Computed values

| Formula | Space group | System | Theory | Result | measured |
|---|---|---|---|---|---|
| Zn2HfO(PO4)2 | I4cm | - | HSE06, on the structure from r2SCAN, of the electrons alone, at long wavelengths | birefringence Δn calculated with HSE06 0.038; refractive index from the HSE06 hybrid functional 1.685 | - |
| Sc2PbH2 | #194 | - | r2SCAN meta-GGA | V/N 15.2 Å³/atom | - |
| LiBr3·2H2O | #1 | - | r2SCAN+rVV10 | calculated lowest direct bandgap 2.27 eV | - |
| Sr4Al6WO16 | #82 | - | r2SCAN meta-GGA | ε_s 7.9 | - |
| NaTlRe2O8 | #164 | - | r2SCAN meta-GGA | electronic dielectric constant 2.71 | - |
| chromatite (calcium chromate(VI)) | - | - | r2SCAN+rVV10 | density 3.22 g cm⁻³; ΔE vs. competing phases -167 meV/atom; cohesive energy (E_coh) 5.46 eV/atom | density 3.22 g/cm³ (293 K) |
| Ba3Al2N4 | #52 | - | HSE06 hybrid DFT | calculated VBM–CBM gap 2.60 eV | - |
| Rb2Zn2AsP | P-6m2 | - | r2SCAN+rVV10 with independent particles and HSE06's gap | independent-particle electronic dielectric constant 7.23; spread of the absorption onset energy E_onset between polarisations 1.60 eV; theoretical maximum solar cell efficiency for a film 500 nm thick 29.5 %; optical absorption coefficient α at 589 nm 6.23 per μm | - |
| Cs2MgSiO4 | #36 | start: r²SCAN | GW (G0W0 from r2SCAN) | calculated VBM–CBM gap 6.94 eV | - |
| LiCd2Br2Cl3 | #156 | - | r2SCAN, of the electrons alone, at long wavelengths | birefringence 0.151; refr. index 1.805 | - |
| Na2Zn2AsP | P4mm | - | r2SCAN meta-GGA | V/N 19.4 Å³/atom | - |
| Dy2HgSn | #225 | - | r2SCAN meta-GGA | density 10.42 g cm⁻³; ΔE vs. competing phases 103 meV/atom; DOS at E_F 0.81 per eV per atom | - |